Computed values

Ac2SiBr2, Si_{Br}^{0} in a sheet, 35-atom cell / HSE (remark: doubtful: the k-mesh, or the interpolation on it, may be too coarse) / calculated largest gap near EF 0.666 eV
monoclinic Ti3Te2Se2 in Pm, No. 6, Br_{Se} (site 2 of 4), 25% Br / r²SCAN / cell parameter a 10.24 Å / lattice constant b 3.685 Å / lattice parameter c 10.24 Å / mean dopant–neighbour distance over the 4 closest atoms 2.732 Å / change in average atomic volume 0.874 %
orthorhombic ordered AlP0.5Sb0.5 in Pmc21, No. 26 / r²SCAN / calculated lowest direct band-gap energy E_dir 1.167 eV
rhombohedral GdLiS2 in R-3m, No. 166 / GGA-PBEsol / volume 20.0 Å³/atom
Ti5Ru3 in P4/mmm, (110) surface, 4.3 Å film / GGA-PBEsol / vacuum work function 4.29 eV
Sc3VRu4 in P4/mmm, La substituting for Sc (14-fold site), 1 in 12 / optB88-vdW / density of electronic states g(E) within roughly 0.4 eV on either side of the Fermi level 0.595 states/eV per atom
rhombohedral H3OBr in R3m, No. 160 / TASK / CBM effective mass 0.45 m₀
tetragonal ordered Ga0.625Al0.375As in P-4m2, No. 115, Sn_{Ga} (site 2 of 2), 1 in 20 / r²SCAN / cell parameter a 8.060 Å / lattice parameter c 5.693 Å / mean dopant–neighbour distance over the 4 closest atoms 2.619 Å / change in average atomic volume 1.366 %